PBEsol run on monoclinic Mg2Cd3Se2Te3 in #8, neutral Mg vacancy (next to 3 Se and 1 Te), 30-atom supercell, elemental reference states finished: defect formation energy = 4.08 eV
HSE06 run on orthorhombic Nb3GaC in #63, neutral Nb vacancy (15-fold site), 30-atom supercell, elemental reference states (remark: doubtful: it includes the strain energy of another functional's geometry) finished: defect formation energy = 4.17 eV
HSE06 run on tetragonal La2Pd4Zn3In in #115, neutral Pd vacancy (site 2 of 3), 30-atom supercell, elemental reference states (remark: doubtful: it includes the strain energy of another functional's geometry) finished: defect formation energy = 1.29 eV
TPSS run on Hf2RuAl3 in R-3m, neutral C interstitial, 24-atom cell, from the pure elements (remark: doubtful: it includes the strain energy of another functional's geometry) finished: defect formation energy = 1.15 eV
HSE06 run on tetragonal CrPd14Ag in #123, neutral Pd vacancy (site 1 of 5), 32-atom supercell, elemental reference states (remark: doubtful: it includes the strain energy of another functional's geometry) finished: defect formation energy = 1.13 eV
PET-MAD-S 1.6 (machine-learned potential) run on trigonal Mg3CuAl3Ge2 in #157, neutral Mg interstitial, 27-atom supercell, elemental reference states (remark: doubtful: a label or description may not fit the structure that was computed) finished: defect formation energy = 2.50 eV
HSE06 run on trigonal Zr8Ge2C3N3 in #164, neutral antisite C on the N sublattice (site 1 of 2), 48-atom supercell, elemental reference states (remark: doubtful: it includes the strain energy of another functional's geometry) finished: defect formation energy = 1.23 eV
HSE06 run on Hf3TiS5Se3, neutral Se vacancy (site 1 of 3) in a sheet, 36-atom supercell, elemental reference states (remark: doubtful: it includes the strain energy of another functional's geometry) finished: defect formation energy = 2.33 eV